First-principles data

We ran r²SCAN+rVV10 on antipolar orthorhombic (Pbca) Hf0.5Zr0.5O2 with Sr on 6.25% of the cation sites and compensating vacancies on 3.12% of the O sites (clamped to the polar phase's (111) plane at -2% biaxial strain, in its own lowest orientation, one quasi-random Hf15Zr15Sr2O62 cell) and found that its effective coordination number of O is 3.3 and its mean bond length of O is 2.122 Å.

We ran r²SCAN+rVV10 on antipolar orthorhombic (Pbca) ZrO2 with Sr on 6.25% of the cation sites and Mo on 6.25% of the cation sites (stress-free, one quasi-random Zr28Sr2Mo2O64 cell) and found that its effective coordination number of O is 3.2 and its mean bond length of O is 2.130 Å.

We ran r²SCAN+rVV10 on antipolar o-HfO2 (Pbca) with 6.25% of cation sites occupied by La and 6.25% by Nb (ε_xx = ε_yy = 0% referred to the polar phase's (001) plane, this phase's own lowest-energy orientation, one SQS realization, Hf28La2Nb2O64) and found that its effective coordination number of O is 3.3 and its mean bond length of O is 2.133 Å.

When Hf0.75Zr0.25O2:Si (6.25 cat%) in the monoclinic P21/c phase (σ = 0, single SQS configuration, Hf23Zr7Si2O64) is calculated with r²SCAN+rVV10, the effective coordination number of O is 3.1 and the mean bond length of O is 2.073 Å.